We ran r2SCAN+rVV10 on Yb-doped, O-deficient tetragonal HfO2 (P42/nmc) with Yb on 12.5% of cation sites and compensating vacancies on 3.12% of O sites (relaxed lattice parameters and positions (zero stress), one Hf28Yb4O62 SQS, no configurational averaging) (remark: the tetragonal cell is distorted, and is tetragonal only on average) and found that its average Bader charge of Yb is 2.23 e, its average Bader charge of Hf is 2.73 e and its average Bader charge of O is -1.38 e.

We ran r2SCAN+rVV10 on Yb-doped m-Hf0.5Zr0.5O2 (P21/c), 6.25 cat% Yb, with 1.56% compensating O vacancies (relaxed lattice parameters and positions (zero stress), one Hf15Zr15Yb2O63 SQS, no configurational averaging) and found that its average Bader charge of Yb is 2.19 e, its average Bader charge of Hf is 2.72 e, its average Bader charge of Zr is 2.68 e and its average Bader charge of O is -1.35 e.

When monoclinic (P21/c) HfO2 with Yb on 6.25% of the cation sites and compensating vacancies on 1.56% of the O sites (stress-free, one quasi-random Hf30Yb2O63 cell) is calculated with r2SCAN+rVV10, the average Bader charge of Yb is 2.19 e, the average Bader charge of Hf is 2.72 e and the average Bader charge of O is -1.36 e.

We ran r2SCAN+rVV10 on antipolar orthorhombic Pbca Hf0.5Zr0.5O2 with an ytterbium cation fraction of 18.8% and a compensating oxygen-vacancy concentration of 4.69% of O sites (relaxed lattice parameters and positions (zero stress), one Hf13Zr13Yb6O61 SQS, no configurational averaging) (remark: a more distorted form of the stress-free antipolar phase is lower) and found that its average Bader charge of Yb is 2.21 e, its average Bader charge of Hf is 2.72 e, its average Bader charge of Zr is 2.68 e and its average Bader charge of O is -1.37 e.